DFT results

Calculations on the reaction CN* → C* + N* on Ir(111) precovered with 3.9 C per nm² (1.03 nm² cell) with harmonic transition-state theory on r2SCAN+rVV10//rev-vdW-DF2 (remark: the same calculation in rev-vdW-DF2 missed its lab check on clean surfaces' barriers; the barrier may be too high, as the path starts above the reactants' lowest state; the layer rearranges into a higher form than its reference, and a lower one may exist; the search may have missed a lower arrangement of the layer) yield a log10 of the forward rate constant in s⁻¹ at 200 °C of -11.4, a log10 of the forward rate constant in s⁻¹ at 300 °C of -7.3, a log10 of the forward rate constant in s⁻¹ at 400 °C of -4.5 and a log10(k_rev/s⁻¹) at 300 °C, per site at unit coverages of -2.1.
Calculations on the H-transfer step from adsorbed CH2CH to the Rh(111) surface, CH2CH* → CH2C* + H* with harmonic transition-state theory on r2SCAN+rVV10//rev-vdW-DF2 (remark: the same calculation in rev-vdW-DF2 missed its lab check on barriers; the slab's lower magnetic state isn't used) yield a log10 of the forward rate constant in s⁻¹ at 200 °C of 12.4, a log10 of the forward rate constant in s⁻¹ at 300 °C of 12.6, a log10 of the forward rate constant in s⁻¹ at 400 °C of 12.6 and a log10(k_rev/s⁻¹) at 300 °C, per site at unit coverages of 7.3.
Calculations on the reaction Ru(EtCp)(dmpd)* → Ru(cyclo[C(CHCH3)CHCHCHCH])(dmpd)* + H* on Ru(0001) precovered with 5.0 H per nm² (1.59 nm² cell, dmpd: 2,4-dimethylpentadienyl) with harmonic transition-state theory on RPBE//rev-vdW-DF2 (remark: the search may have missed a lower arrangement of the layer; may be too fast, as any rise to the separated fragments isn't counted; the reactant is unbound in this method, so this means little) yield a log10 of the forward rate constant in s⁻¹ at 200 °C of 6.8, a log10 of the forward rate constant in s⁻¹ at 300 °C of 7.9 and a log10 of the forward rate constant in s⁻¹ at 400 °C of 8.7.
With harmonic transition-state theory on rev-vdW-DF2, we obtain for scission of SiClCH3* into SiCH3* and Cl* on Si-terminated MnP-type RhSi(011) (cell axes ordered b < a < c) (remark: this method missed its lab check on barriers) a log10 of the forward rate constant in s⁻¹ at 200 °C of 10.4, a log10 of the forward rate constant in s⁻¹ at 300 °C of 10.8, a log10 of the forward rate constant in s⁻¹ at 400 °C of 11.1 and a log10(k_rev/s⁻¹) at 300 °C, per site at unit coverages of 10.1.
Calculations on the decomposition of adsorbed Ta(NH3)I5 to adsorbed Ta(NH3)I4 and adsorbed I on the nitrogen-terminated (10-11) face of ε-TaN with harmonic transition-state theory on RPBE//rev-vdW-DF2 yield a log10 of the forward rate constant in s⁻¹ at 200 °C of 12.3, a log10 of the forward rate constant in s⁻¹ at 300 °C of 12.3, a log10 of the forward rate constant in s⁻¹ at 400 °C of 12.3 and a log10(k_rev/s⁻¹) at 300 °C, per site at unit coverages of -13.1.
With harmonic transition-state theory on rev-vdW-DF2, we obtain for the reaction chain-C6* → 2 CCC* on Si-terminated tetragonal MoSi2(112) (chain-C6: a chain of bare carbon atoms) (remark: this method missed its lab check on barriers) a log10 of the forward rate constant in s⁻¹ at 200 °C of -13.7, a log10 of the forward rate constant in s⁻¹ at 300 °C of -8.9 and a log10 of the forward rate constant in s⁻¹ at 400 °C of -5.5.
Calculations on the reaction SiBr2CH3* → SiBrCH3* + Br* on Si-terminated C54-TiSi2(111) with harmonic transition-state theory on optB88-vdW//rev-vdW-DF2 (remark: the same calculation in rev-vdW-DF2 missed its lab check on barriers) yield a log10 of the forward rate constant in s⁻¹ at 200 °C of 11.5, a log10 of the forward rate constant in s⁻¹ at 300 °C of 11.7, a log10 of the forward rate constant in s⁻¹ at 400 °C of 11.9 and a log10(k_rev/s⁻¹) at 300 °C, per site at unit coverages of 11.2.
With harmonic transition-state theory on RPBE//rev-vdW-DF2, we obtain for ligand-to-surface H transfer converting Ti(CH3CH(CH2)CH3)I3* to Ti(CH3C(CH2)CH3)I3* + H* on Al3Ti(110) (Al-terminated) (remark: further bonds break past the saddle) a log10 of the forward rate constant in s⁻¹ at 200 °C of 0.6, a log10 of the forward rate constant in s⁻¹ at 300 °C of 2.8, a log10 of the forward rate constant in s⁻¹ at 400 °C of 4.4 and a log10(k_rev/s⁻¹) at 300 °C, per site at unit coverages of 8.3.